Calculated properties

Br4Cl2CoCs2 (space group Immm) by r2SCAN+U+rVV10 → L* 35, a* value 0.00, color parameter b* -23, C* (CIELAB color) 23